{"compound": "Pca2_1 ZrO2 (110) slab in vacuum (8 cation layers)", "system": "polar along c, each face carrying 3 NH in place of 3 O per 37 Å²", "method": "PBEsol on r²SCAN+rVV10 geometries", "remark": "not checked against measurements", "specific surface energy (mean of both faces, relative to the crystal and free NH3 and H2O at 0 K) [J/m2]": 2.83, "excess energy over the bulk monoclinic (P21/c) polymorph and free NH3 and H2O molecules at 0 K [meV per cation]": 871.7, "parent-crystal ΔE vs. bulk monoclinic (P21/c) [meV per cation]": 52.3, "energy per O-to-NH exchange on the clean film by reaction with NH3 and loss of H2O (products minus reactants) [eV]": 1.005}